With r²SCAN+rVV10, we obtain for rhombohedral CdGa₄Sb₄S [#160] a ρ of 5.44 g/cm3, an energy relative to the most stable decomposition products of 8 meV atom⁻¹ and a cohesive energy (E_coh) of 3.09 eV atom⁻¹.
With r²SCAN+U, we obtain for the (10-13) surface of Ni4Nb2O9 [P-3c1] a specific surface energy of 1.29 J/m².
With strained cells' stresses (r²SCAN), we obtain for orthorhombic copper gold sulfide (CuAuS) [#63] a P-wave modulus (AMSET input) of 84 GPa.
Calculations on orthorhombic Sb₂SeS₂ [#62] with r²SCAN yield a computed Kane energy EP of the lowest direct interband transition of 2.12 eV.
Calculations on Hg2Ge2Sb3P [C2] with r²SCAN+rVV10 yield a modulus of elasticity in shear of 25 GPa and an E of 65 GPa.
With GGA-PBEsol, we obtain for tetragonal ordered Hf₀.₂Zr₀.₈N [#87] a bulk modulus K of 273 GPa.
Calculations on cubic strontium lanthanum oxide (SrLa₂O₄) [#227] with Boltzmann equation in the hybrid HSE06 yield a κL anisotropy (max/min) at room temperature from the HSE06 phonon BTE of 1.00, a lattice thermal conductivity along the least conductive direction at room temperature (BTE, HSE06) of 7.82 W/mK, a mean relative phonon linewidth at room temperature (HSE06) of 2.9 % and a direction-averaged lattice thermal conductivity κ_lat at room temperature from the HSE06 phonon BTE of 7.82 W/mK.
With r²SCAN+rVV10, we obtain for monoclinic SnO(SO₄) [#15] a net magnetic moment μ of 0.00 μ_B/atom.
Calculations on hexagonal neodymium ruthenium boride (NdRu₃B₂) [#191] (temperature: 300) with PET-OMat, anharmonic (SCPH), on a structure that the potential relaxed and DFT didn't yield a lowest static phonon frequency in the supercell at room temperature (SCPH, machine-learned potential) of 43 cm⁻¹, a lowest static phonon frequency among unit-cell-doubling modes at room temperature from SCPH using a machine-learning interatomic potential of 48 cm⁻¹, a σ^A (300 K, SCPH, MLIP, incl. zero-point motion) of 0.23, a vibrational free energy F_vib at room temperature (SCPH, ML potential) of 1.5 meV atom⁻¹, a minimum T with no imaginary phonon modes (SCPH + MLIP) of 0.0 K and an anharmonicity score at room temperature for classical nuclei from SCPH with an ML potential of 0.21.
With a calculation of effective masses (r²SCAN on HSE06's structure, without spin-orbit coupling), we obtain for zinc-blende GaSb a VB1–VB2 splitting at the VBM of 0.00 eV.
With a thermal average over PBEsol's bands (fitted to HSE06's, with spin-orbit coupling), we obtain for rhombohedral rubidium silver phosphide (Rb₃Ag₃P₂) [#166] a hole conductivity effective mass (HSE06 bands) of 1.251 m₀.
With r²SCAN, we obtain for Ni2Bi3 [P63/mmc] (remark: with spin-orbit coupling) an energy relative to the most stable decomposition products of 83 meV atom⁻¹.
Calculations on orthorhombic AlSiP₃ [#62] with r²SCANh yield a ΔHf of -0.39 eV atom⁻¹.
With r²SCAN, we obtain for the (130) surface of Ho2HgPb3 [Cmmm] a work function of 4.10 eV.
With r²SCAN, we obtain for tetragonal Sc-Co-Al compound Sc₂CoAl₈ (0 0 1) [#123] (spin-unpolarized) a specific surface energy of 1.43 J/m².
Calculations on gamma-Sn₃N₄ with HSE yield a lattice thermal conductivity along the a axis at room temperature from the Boltzmann transport equation with HSE06 of 45.16 W/mK, a κL along b at room temperature (BTE, HSE06) of 45.16 W/mK, a lattice thermal conductivity along the c axis at room temperature (BTE, HSE06) of 45.16 W/mK, a phonon mean free path at 50% cumulative lattice thermal conductivity at room temperature (BTE, HSE06) of 352.7 nm, an average lattice thermal conductivity without isotope scattering at room temperature from the Boltzmann transport equation using HSE06 of 48.12 W/mK and a fractional four-phonon scattering rate Γ4/Γ_tot of heat-carrying phonons at room temperature from the HSE06 Boltzmann transport equation (BTE) of 2.3 %.
With r²SCANh, of the electrons alone, at long wavelengths, we obtain for Ruddlesden–Popper Ba₃Zr₂O₇ a birefringence δ of 0.016 and a refr. index of 2.016.
With r²SCAN, we obtain for cubic gadolinium scandium oxide (Gd₃Sc₅O₁₂) [#230] (remark: the magnetic order is undecided) a highest magnetic moment on any atom of 6.90 Bohr magnetons, a μ_0M_s of 0.00 T and a magnetic energy difference ΔE = E_other − EFM (lowest-energy other order) of 0.0 meV per magnetic atom.
Calculations on the (100) surface of 3C-SiC [F-43m] with r²SCAN+rVV10 (remark: may be polar) yield a specific surface energy of 3.79 J/m². In experiments on SiC (phase not stated), the mean surface energy is 2.8 J/m² (ceramic).
Calculations on Heusler Au₂TiIn with r²SCAN yield a highest magnetic moment on any atom of 0.55 Bohr magnetons, a μ_0M_s of 0.00 T, an unsigned degree of spin polarisation at EF of 0.00 % and a magnetic energy difference ΔE = E_other − EFM (lowest-energy other order) of -8 meV per magnetic atom.
Calculations on chalcopyrite CuAlS2 [I-42d] with r²SCAN, Reuss's bound at 300 K yield a r2SCAN Reuss-averaged bulk modulus at room temperature of 84.6 GPa. When it is measured, the bulk modulus is 94 GPa (chalcopyrite).
With phonons alone in r²SCAN, at 300 K, we obtain for rhombohedral lanthanum bismuth selenide (La₄BiSe₃) [#166] an electron MFP at room temperature from r²SCAN of 5.6 nm.
Calculations on rhombohedral scandium titanium nitride (ScTi₄N₅) [#166] with r²SCAN yield a ΔHf of -2.00 eV atom⁻¹.
With r²SCAN, we obtain for the (0 1 3) facet of orthorhombic niobium cobalt arsenide (NbCoAs) [#62] a specific surface energy of 1.80 J/m².